Simulation summary

- intermetallic Ag₂NiSn (Pmn2₁), (100)-oriented surface, thickness t = 9.1 Å: DFT (PBEsol) surface energy 0.95 J/m²
- niobium vanadium carbide (NbVC) (P2₁/m), (010)-oriented surface, thickness t = 4.5 Å: optB88-vdW (remark: doubtful: it includes the strain energy of another functional's geometry) surface energy 3.15 J/m²
- InP (P63/mmc), (10-10) surface, 6.7 Å film: DFT-LDA (remark: doubtful: it includes the strain energy of another functional's geometry) surface energy 0.72 J/m² [expt.: InP (F-43m): surface energy = 0.86 J/m² (single crystal, (110) face, indentation bend fracture)]
- HfSi₂C₃ (Cmc2₁), (110)-oriented surface, thickness t = 9.9 Å: r2SCAN meta-GGA surface energy 2.30 J/m²